First-principles data

According to r2SCAN+rVV10 with HSE06 band edges, a V_Mg center in MgGa2SnAs4 (I-42m) has a transition level above valence band (-1/-2) of 0.34 eV and a transition level below conduction band (-1/-2) of 0.83 eV.
According to hybrid DFT (HSE06), a C_P center in B2AsP (P-4m2) has a transition level above valence band (0/-1) of 0.06 eV and a transition level below conduction band (0/-1) of 1.75 eV.
At the r2SCAN+rVV10 with HSE06 band edges level, Mn on Mg's site in MgHgZn2Se4 (I-42m) (remark: Its formation energy is below zero at every Fermi level, so either the crystal takes up this defect in bulk, or a competing phase that would limit it isn't listed) shows a transition level above valence band (+1/0) of 0.22 eV and a transition level below conduction band (+1/0) of 1.76 eV.
According to hybrid DFT (HSE06), an Ag_i center in BaAgAs (P63/mmc) (remark: further charges may be stable) has a transition level above valence band (+1/-1) of 0.45 eV and a transition level below conduction band (+1/-1) of 0.24 eV.
According to r2SCAN+rVV10 with HSE06 band edges, a V_Ba center in BaCa5Te6 (C2/m) has a transition level above valence band (-1/-2) of 0.49 eV and a transition level below conduction band (-1/-2) of 1.77 eV.
According to DD-RSH-CAM, a H_i center in hafnium oxysulfide (P213) has a transition level above valence band (+1/-1) of 3.22 eV and a transition level below conduction band (+1/-1) of 1.15 eV.
At the r2SCAN with HSE06 band edges level, a V_Ti center in Sr2CaTi3O9 (Pm) (2c lattice site at (0.5, 0.25, 0.01) in reduced coordinates) (remark: further charges may be stable) shows a transition level above valence band (+2/0) of 1.07 eV, a transition level below conduction band (+2/0) of 2.64 eV, a transition level above valence band (0/-4) of 1.36 eV and a transition level below conduction band (0/-4) of 2.34 eV.
According to r2SCAN+rVV10 with HSE06 band edges, a Se_i center in CdZnSe2 (R3m) has a transition level above valence band (+1/0) of 0.23 eV and a transition level below conduction band (+1/0) of 1.50 eV.
At the hybrid DFT (HSE06) level, a W_Nb center in Nb2P4O15 (P21) (site at 0.22 0.98 0.9, multiplicity 2, Wyckoff letter a) (remark: further charges may be stable) shows a transition level above valence band (+1/0) of 3.32 eV and a transition level below conduction band (+1/0) of 2.02 eV.
At the DD-RSH-CAM level, Mo on V's site in AlV3O9 (C2/c) (site 8f at 0.12 0.1 0.18) (remark: further charges may be stable) shows a transition level above valence band (+1/0) of 3.63 eV and a transition level below conduction band (+1/0) of 2.13 eV.
According to r2SCAN+rVV10 with HSE06 band edges, a F_S center in Cd4SeS3 (R3m) (site at 0 0 0.56, multiplicity 3, Wyckoff letter a) has a transition level above valence band (+1/0) of 1.69 eV, a transition level below conduction band (+1/0) of 0.02 eV, a transition level above valence band (0/-1) of 1.69 eV and a transition level below conduction band (0/-1) of 0.02 eV.
According to hybrid DFT (HSE06), a Ho_Cd center in Cu2CdSnTe4 (I-42m) (remark: 4f levels left out) has a transition level above valence band (+1/0) of 0.69 eV and a transition level below conduction band (+1/0) of 0.02 eV.
According to DFT (r2SCAN), a C_Al-Hf_Al pair in sapphire (aluminum oxide) (remark: C_Al–Hf_Al(-2) has rearranged away from the named sites; C_Al–Hf_Al(-3) has rearranged away from the named sites; the host may rearrange around C_Al–Hf_Al(-3)) has a transition level above valence band (-2/-3) of 5.36 eV.
According to r2SCAN with HSE06 band edges, a N_S center in Tb3CuSnS7 (P63) (2b site (1/3, 2/3, 0.81)) (remark: further charges may be stable; 4f levels left out) has a transition level above valence band (0/-1) of 0.79 eV and a transition level below conduction band (0/-1) of 1.77 eV.
At the r2SCAN with HSE06 band edges level, a N_S center in vysotskite (palladium sulfide) shows a transition level above valence band (0/-1) of 0.79 eV and a transition level below conduction band (0/-1) of 0.06 eV.
According to DD-RSH-CAM, a V_Mg center in MgSiAsP (Cc) (remark: further charges may be stable) has a transition level above valence band (+2/0) of 0.32 eV, a transition level below conduction band (+2/0) of 1.69 eV, a transition level above valence band (0/-1) of 0.57 eV, a transition level below conduction band (0/-1) of 1.44 eV, a transition level above valence band (-1/-2) of 1.06 eV and a transition level below conduction band (-1/-2) of 0.95 eV.
At the hybrid DFT (HSE06) level, a Mg_i center in norsethite barium magnesium carbonate (R-3c) (remark: further charges may be stable) shows a transition level above valence band (+2/+1) of 3.88 eV, a transition level below conduction band (+2/+1) of 2.40 eV, a transition level above valence band (+1/0) of 4.03 eV and a transition level below conduction band (+1/0) of 2.25 eV.
At the DD-RSH-CAM level, a V_Se center in Sr4Se3S (P4/mmm) (1c lattice site at (0.5, 0.5, 0) in reduced coordinates) (remark: further charges may be stable) shows a transition level above valence band (+2/+1) of 1.93 eV, a transition level below conduction band (+2/+1) of 1.86 eV, a transition level above valence band (+1/0) of 3.08 eV and a transition level below conduction band (+1/0) of 0.71 eV.
At the r2SCAN+rVV10 with HSE06 band edges level, a Mg_Ga center in Ga4Sb3As (I-42m) shows a transition level above valence band (0/-1) of 0.02 eV and a transition level below conduction band (0/-1) of 0.85 eV.
According to hybrid DFT (HSE06), a N_O center in K2Ca6Si4O15 (P2/c) (on the 2e position, fractional coordinates 0, 0.26, 0.25) has a transition level above valence band (0/-1) of 2.13 eV and a transition level below conduction band (0/-1) of 4.52 eV.
At the DD-RSH-CAM level, an Al_Hf center in Hf2N2S (P-3m1) shows a transition level above valence band (0/-1) of 0.01 eV and a transition level below conduction band (0/-1) of 1.88 eV.
At the r2SCAN with HSE06 band edges level, a Sb_Sn center in Ca2TiSnSi2O10 (P-1) shows a transition level above valence band (+1/0) of 3.87 eV and a transition level below conduction band (+1/0) of 1.18 eV.
At the DD-RSH-CAM level, S on Si's site in Ca2SiS4 (Pnma) shows a transition level above valence band (-1/-2) of 3.07 eV, a transition level below conduction band (-1/-2) of 2.21 eV, a transition level above valence band (-2/-4) of 4.15 eV and a transition level below conduction band (-2/-4) of 1.13 eV.
At the r2SCAN+rVV10 with HSE06 band edges level, a Ba_Rb center in RbKS (Pnma) shows a transition level above valence band (+1/0) of 3.33 eV and a transition level below conduction band (+1/0) of 0.08 eV.